DFT results

Task: estimate the DFT-PBEsol result for the (010) surface of MoCr (space group Cmmm) (10.7 Å film).
Answer: mean distance to the closest neighbouring atom 2.508 Å, film thickness (nucleus to nucleus) 8.598 Å and minimum interatomic distance 2.407 Å

Q: What does DFT-PBEsol give for WGeAs (space group No. 12)?
A: The V/N is 16.6 A^3/atom.

Q: What does DFT (r2SCAN) give for Ag2Cr2SiS6 (space group No. 12) (remark: not the ground state)?
A: The unit cell dimension a is 5.998 Å, the unit cell dimension b is 10.37 Å, the unit-cell parameter c is 7.177 Å, the mass per unit volume is 4.044 g/cc, the mean distance to the closest neighbouring atom is 2.332 Å and the lattice angle β of the conventional cell is 96.50 °.

Q: What does DFT (r2SCAN) give for LaZnGa3 (space group P21/m)?
A: The B0 is 71 GPa.

Q: What does hybrid DFT (HSE06) give for a neutral vacant Co site (Va_{Co}) in YbCoIn5 (space group No. 123) (pure-element reservoirs, 28-atom supercell) (remark: doubtful: it includes the strain energy of another functional's geometry)?
A: The defect formation enthalpy ΔHf is -0.17 eV.

Q: What does hybrid DFT (HSE06) give for the (100) surface of MgCd4Se5 (space group I-4) (14.4 Å film)?
A: The ionisation energy is 6.14 eV.

Q: What does r2SCAN+D3(BJ)-ATM give for a (010)-oriented ZnInGeAs3 surface (space group No. 8) (4.1 Å thin film)?
A: The ionisation energy is 5.29 eV.

Task: estimate the DFT-PBEsol result for ordered LaSe0.75S1.25 (space group No. 1).
Answer: mixing enthalpy with respect to P21/c LaSe2 and P21/c LaS2 7.504 meV atom⁻¹

Q: What does DFT (r2SCAN) give for a (100)-oriented V7Pt surface (space group No. 139) (4.2 Å thin film)?
A: The mean density of states in a window of roughly ±0.2 eV centred on EF is 1.547 states/eV per atom.

Q: What does OFR2 give for a neutral vacant Rh site (Va_{Rh}) in HfRh2Al5 (space group No. 139) (40 atoms per supercell)?
A: The mean density of states in a window of roughly ±0.4 eV centred on EF is 0.373 states/eV per atom.

Task: estimate the r2SCAN+rVV10 result for a Mn-for-Zn substitution (Mn_{Zn}) in indium gallium zinc oxide (InGaZnO4) (space group No. 160) (site fraction 1/4).
Answer: cell spin magnetic moment 5 μB and largest atomic spin magnetic moment 4.185 μB

Q: What does PBEsol+SOC give for CoPt7 (space group No. 225)?
A: The net magnetic moment μ is 0.42 μB per atom.

Task: estimate the r2SCAN+rVV10 result for Pt substituting for Ti in TiS3 (space group P21/m) (1 in 8).
Answer: calculated widest gap in the density of states around EF 0.765 eV and calculated HOMO-LUMO gap 0.765 eV
In experiments on undoped TiS3 (P21/m), the band gap is 1.3 eV.

Task: estimate the DFT (LDA) result for a (110)-oriented B4CO4 surface (space group No. 82) (12.1 Å thin film).
Answer: ionisation energy 7.20 eV

Task: estimate the DD-r2SCANH result for a neutral vacant Cr site (Va_{Cr}) in Rb2CrF5 (space group No. 123) (32 atoms per supercell) (remark: doubtful).
Answer: calculated widest gap in the density of states around EF 3.448 eV

Task: estimate the hybrid DFT (HSE06) result for a Cl-for-F substitution (Cl_{F}) in RbBaRhF6 (space group No. 216) (16.7% Cl doping).
Answer: average distance from the dopant atom to the nearest neighboring atom 2.301 Å and ΔV_atom/V_atom 15.00 %